Computed values

Ru$_{2}$TiSb (#139), (100)-oriented surface; r2SCAN+rVV10; surface energy per unit area 1.45 J/m^2